Simulation summary

Q: What does r²SCAN+rVV10//rev-vdW-DF2 give for solid Ti(C15H27N2)(C7H7) (C15H27N2 has SMILES CC(C)(C)c1nc(C(C)(C)C)c(C(C)(C)C)[n-]1, C7H7 has SMILES C1=CC=C[CH-]C=C1) (molecular crystal, space group P21/c, 4 formula units per primitive cell, hypothetical packing copied from the Zr analogue) (remark: the same calculation in rev-vdW-DF2 missed its lab check on differences between like compounds)?
A: The static-lattice sublimation energy is 132.1 kJ mol⁻¹ and the heat of sublimation at 298 K (approximated as static energy − 2RT) is 127.1 kJ mol⁻¹.

Q: What does rev-vdW-DF2 give for diffusion of the interstitial O along the coincidence interface of Al-terminated θ-CuAl2(001) with two sheets of graphene (coincidence lattice of 3:20 surface meshes, azimuthal rotation 15°, graphene strained by 3.5% and -0.4%) (remark: the same calculation in r2SCAN missed its lab check; an idealized interface)?
A: The energy barrier to migration along [010] is 1.57 eV, the energy barrier to migration along [-100] is 1.57 eV, the lowest-direction migration energy relative to bulk is 0.49 eV and the migration barrier in the easiest direction minus the bulk's, plus the segregation energy is 0.07 eV.

Q: What does r²SCAN with semicore states give for the 18 In atoms in amorphous In-Ga-Zn oxide (In:Ga:Zn = 1:1:2) (defect-free, quenched sample 8) (remark: such values missed their lab check, which had only other elements; a learned potential made the glass)?
A: The all-site mean magnitude of C_Q (e²qQ/h) for ¹¹⁵In is 225 MHz, the average absolute nuclear quadrupole coupling constant (C_Q) of ¹¹⁵In for the 8 sites with 5-fold oxygen coordination is 233 MHz and the average absolute nuclear quadrupole coupling constant (C_Q) of ¹¹⁵In for the 8 sites with 6-fold oxygen coordination is 188 MHz.

Task: estimate the r²SCAN result for fluorine substituting for oxygen in amorphous indium gallium zinc oxide (In:Ga:Zn = 4:1:1) (remark: a learned potential made the glass; not checked against measurements; the sites that gave a value needn't be typical; some of the neutral vacancies are shallow in r2SCAN, and may ionise in a larger cell).
Answer: standard deviation over sites of the Fermi level, counted upwards from the conduction band minimum, at which the ion takes two electrons and parts into a neutral O vacancy and a distant ion (charge +1) 0.10 eV

Q: What does harmonic transition-state theory on r²SCAN+rVV10//rev-vdW-DF2 give for Ti(CH3C(CH3)O)* → Ti* + CH3C(CH3)O* over the Si/Ti-terminated Ti5Si3 (0001) surface (remark: the same calculation in rev-vdW-DF2 missed its lab check on barriers; run without spin, with rev-vdW-DF2's change with spin added)?
A: The log10(kf/s⁻¹) at 200 °C is 6.0, the log10(kf/s⁻¹) at 300 °C is 7.1 and the log10(kf/s⁻¹) at 400 °C is 7.9.

Task: estimate the rev-vdW-DF2 result for Ru(PhEt)(chd) adsorbed on Ru(10-15) precovered with 5.9 NH per nm² (1.69 nm² cell, PhEt: ethylbenzene, chd: 1,3-cyclohexadiene) (remark: a bond is so stretched that an adsorbate may be little more than its pieces; the layer rearranges into a higher form than its reference, and a lower one may exist; an adsorbate's ring lies on the surface, and has nearly left its metal; it may split as it lands; the search may have missed a lower arrangement of the layer).
Answer: Bader charge on the adsorbate (net) -0.81 e, work function change upon adsorption, ΔΦ -0.32 eV and highest-frequency harmonic mode of the adsorbate 3079 cm^-1

Q: What does optB86b-vdW on r²SCAN geometries give for substitutional tin on the carbon site in ZrC (space group Fm-3m) (remark: not checked against measurements)?
A: The solution energy of Sn relative to bulk Sn and diamond is 5.64 eV.

Task: estimate the ωB97M-V/SMD//B3LYP-D4 with no outer waters result for the dication [YBr(H2O)7]²⁺ in water (square antiprismatic, singlet).
Answer: IAO partial charge of Y 1.38 e, Knizia IAO charge on the ligated Br atom -0.61 e, average IAO charge per water ligand 0.18 e and partial charge on the most positive H atom from intrinsic atomic orbital analysis 0.437 e

Task: estimate the PBEsol on HSE06 geometries result for a cobalt substitutional in C (space group Fd-3m) (charge -2, spin 3/2, about Td symmetry, nucleus: C with 4 C at 1.54 to 1.56 Å, 2.95 Å from the atom with the most spin, mean of 12 alike).
Answer: isotropic HFCC for ¹³C 2.57 MHz, ¹³C anisotropic hyperfine parameter b (A∥ = a + 2b) 0.43 MHz and spin density integrated over the atom's Voronoi cell 0.011 electrons

Q: What does r²SCAN-D4/SMD//B3LYP-D4 with 12 explicit outer waters give for the solution equilibrium [Ga(H2O)6]^3+ + C6H6NO6^3- <=> [Ga(C6H6NO6)(H2O)2] + 4 H2O (water as solvent) (ligand, in any protonation state: nitrilotriacetate) (remark: the same calculation in ωB97M-V/SMD missed its lab check; the method's mean absolute error on like measurements is 2.9 log units)?
A: The log10 of the complex formation constant at 25 °C is 26.6.

Q: What does G0W0@ωB97X-D3(BJ)//ωB97X-D3(BJ) give for gaseous Ni(CO)2(SMe2) (name: dicarbonyl(dimethyl sulfide)nickel) (remark: not checked against measurements)?
A: The binding energy of occupied level 1, counted from the highest, with levels of like energy grouped is 7.3 eV, the binding energy of occupied level 2, counted from the highest, with levels of like energy grouped is 7.4 eV, the binding energy of occupied level 3, counted from the highest, with levels of like energy grouped is 7.5 eV, the binding energy of occupied level 4, counted from the highest, with levels of like energy grouped is 7.5 eV, the binding energy of occupied level 5, counted from the highest, with levels of like energy grouped is 7.9 eV and the binding energy of occupied level 6, counted from the highest, with levels of like energy grouped is 10.1 eV.

Q: What does HSE06 give for substitutional zirconium on the silicon site in hafnon (HfSiO4) (remark: less sure for a partly filled d or f shell; the carriers may be the host's own; a charge may not be stable; the host's gap may be too narrow)?
A: The transition level ε(4+/3+) measured from the VBM is 0.60 eV, the transition level ε(4+/3+) measured down from the CBM is 6.65 eV, the transition level ε(0/2-) measured from the VBM is 6.60 eV and the transition level ε(0/2-) measured down from the CBM is 0.64 eV.

Task: estimate the B2GP-PLYP-D3(BJ)//ωB97X-D3(BJ) result for the gas-phase dissociative electron attachment e⁻ + V(tBu)Cl3 → V(tBu)Cl2⁻ (rearranged) + Cl (remark: not checked against measurements; spin-contaminated).
Answer: thermochemical reaction threshold ΔE(0 K) 1.28 eV

Q: What does RPBE on rescaled rev-vdW-DF2 geometries give for Pd-doped stepped Rh(211) (one dopant atom on the Rh site 2.2 Å below the surface) (remark: the same calculation in rev-vdW-DF2 missed its lab check on pure metals)?
A: The energy to replace one rhodium atom with palladium using the elemental solids as reservoirs is 0.27 eV and the segregation energy E_seg with respect to the same type of site at a depth of 4.5 Å (negative if this site is favoured) is -0.04 eV.

Q: What does CCSD(T)//ωB97X-D3(BJ) give for the gas-phase ligand-exchange reaction W(CH3)6 + AlH3 → WH(CH3)5 + AlH2(CH3) (remark: not checked against measurements)?
A: The enthalpy change of the reaction at 298 K is -43.4 kJ mol⁻¹.

Q: What does RPBE give for vacancy-assisted diffusion of substitutional vanadium on niobium sites in body-centered cubic Nb (path: the lowest for long-range travel) (remark: an unconfirmed saddle; the same calculation in PBEsol missed its lab check)?
A: The migration volume (positive if pressure raises the barrier) is 2.0 Å³, the strain derivative of the migration barrier for biaxial strain in the (110) plane (tensile positive), minimum over orientations is -65 meV/%, the biaxial strain sensitivity of the activation energy for migration, (110) plane, tension positive, signed maximum over orientations is 44 meV/% and the strain sensitivity of the diffusion (migration) barrier, ∂Em/∂ε, uniaxial stress along [100], tension positive is -6 meV/%.